{"formula": "ZrSiO4", "sg": "I41/amd", "case": "Cu on Si's site", "xc": "HSE", "distance from the Cu atom to its nearest neighbour, O (charge -2) [Å]": 1.85, "displacement of the Cu atom from the lattice site (charge -2) [Å]": 0.04, "distance from the Cu atom to its nearest neighbour, O (charge -3) [Å]": 1.89, "displacement of the Cu atom from the lattice site (charge -3) [Å]": 0.05}
{"formula": "rhombohedral BaTiO3", "sg": "R3m", "case": "Cu on Ti's site", "xc": "DD-RSH-CAM", "remark": "this charge state isn't settled", "distance from the Cu atom to its nearest neighbour, O (charge +1) [Å]": 1.94, "displacement of the Cu atom from the lattice site (charge +1) [Å]": 0.30}